Simulation summary

In the lab, Tl2Se (tetragonal, P4/n) shows a density of 9.05 g/cm³. When trigonal thallium(I) selenide (P-3m1, no. 164) is calculated with DFT-r2SCAN, the density ρ is 8.129 g/cm3, the average nearest-neighbor distance ⟨dNN⟩ is 3.051 Å, the lattice parameter a is 4.453 Å and the average distance from the Tl site to its 6 nearest neighbors is 3.324 Å.